DFT results

monoclinic Sn3GeSi8 (Cm), -2.25% axial strain in the [001] direction by PET-OMat-S (machine-learned potential) -> strain energy Es 3.202 meV atom⁻¹, σ_uniaxial (tensile > 0) -1.745 GPa
monoclinic Rb2Ag2HfTe4 (C2/m), +1% biaxial strain parallel to (001) by PET-OMat-S (machine-learned potential) -> strain energy Es 1.111 meV atom⁻¹, average in-plane stress (tensile positive) 0.546 GPa
orthorhombic hafnium trisulfide (Cmcm), -1% biaxial strain parallel to (010) by r2SCAN+D3(BJ) -> strain energy Es 2.254 meV atom⁻¹, average in-plane stress (tensile positive) -1.671 GPa
CdHg4Se3STe (C2221), +2% biaxial strain in the (010) plane, other dimensions held by HSEsol -> strain energy Es 8.038 meV atom⁻¹, average in-plane stress (tensile positive) 2.147 GPa
Hg5STe4 (Imm2), +1% biaxial strain in the (010) plane by PET-OMAD-S (machine-learned potential) -> strain energy Es 1.337 meV atom⁻¹, average in-plane stress (tensile positive) 0.649 GPa
orthorhombic Ta6CrMo5 (Immm), +1.5% biaxial strain parallel to (010) by CHGNet 0.3.0 (machine-learned potential) -> strain energy Es 3.408 meV atom⁻¹, average in-plane stress (tensile positive) 2.120 GPa
Cu2GaAlS4 (I-4), -3% uniaxial strain along [110] by SevenNet-0+D3(BJ) (machine-learned potential) -> strain energy Es 4.215 meV atom⁻¹, σ_uniaxial (tensile > 0) -2.477 GPa
monoclinic CuInBr4 (C2/m), -2.4% biaxial strain parallel to (100) by r2SCAN+D3(BJ) -> strain energy Es 7.707 meV atom⁻¹, average in-plane stress (tensile positive) -1.931 GPa
monoclinic In5GaP4Sb2 (Cm), +1.6% biaxial strain parallel to (001) by r²SCAN -> strain energy Es 4.311 meV atom⁻¹, average in-plane stress (tensile positive) 1.566 GPa
Ge6SSe3Te2 (P3m1), +2% biaxial strain in the (0001) plane by PBEsol -> strain energy Es 5.749 meV atom⁻¹, average in-plane stress (tensile positive) 2.101 GPa
3R-WS2 (R3m), +1.5% uniaxial strain along [1-100] by GFN1-xTB (tight binding) (remark: doubtful: it relaxed to a cell whose proportions differ from the given one's by over 8%) -> strain energy Es 2.265 meV atom⁻¹, σ_uniaxial (tensile > 0) 2.801 GPa
MgZn4O5 (Immm), +2% biaxial strain in the (001) plane by MACE-MPA-0+D3(BJ) (machine-learned potential) -> strain energy Es 7.716 meV atom⁻¹, average in-plane stress (tensile positive) 6.167 GPa